When trigonal CoAu2Sn2 (No. 156) is calculated with OFR2 (remark: doubtful: it relaxed to a cell whose proportions differ from the given one's by over 8%), the formation energy is 0.03 eV/atom.
When hexagonal Mo3Ru2Ni (No. 187) is calculated with vdW-DF-cx (remark: doubtful: it includes the strain energy of another functional's geometry), the formation energy is 0.10 eV/atom.
We ran DFT-r2SCAN on tetragonal Co5PtCu (No. 107) and found that its formation energy is 0.02 eV/atom.
We ran SevenNet-l3i5 (machine-learned potential) on hexagonal CeSF (No. 194) and found that its formation energy is -2.91 eV/atom.
We ran DFT-PBEsol on rhombohedral WHf2Si2C5 (No. 160) and found that its formation energy is 0.10 eV/atom.
When trigonal CsZnIrCl6 (No. 149) is calculated with DFT-HSE06 (remark: doubtful: it includes the strain energy of another functional's geometry), the formation energy is -1.21 eV/atom.
When NaClF (I4/mmm) is calculated with DFT-PBEsol, the formation energy is -1.79 eV/atom.
We ran DFT-PBEsol on Mo3Au2 (I4/mmm) and found that its formation energy is 0.16 eV/atom.